DFT results

With DFT (PBE), we obtain for a Ga2InN3(100) slab (space group Cmc21) (10.0 Å film) an electron affinity of 4.90 eV.